Simulation summary

SevenNet-l3i5 (machine-learned potential) gives Ga₂CuPt₄La in No. 12 (-0.75% biaxial strain in the (001) plane) an energy relative to the unstrained structure of 1.298 meV atom⁻¹ and a mean biaxial stress (tension positive) of -1.604 GPa.
HSE12s predicts that TaTi₅ in No. 189 (+2.4% uniaxial strain along [0001]) has a calculated VBM–CBM gap of 0.00 eV.
DFT-PBEsol gives FeHfSr₂O₆ in No. 225 a net magnetization of 0.20 Bohr magnetons per atom.
PET-OMat-S (machine-learned potential) gives BiSn₄Ga₂As in No. 39 a volume per atom of 32.9 Å³/atom.